DFT results

Calculations on tetragonal LiAlS₂ (space group I-42d) with PBE yield an average electron effective mass of 0.44 m0.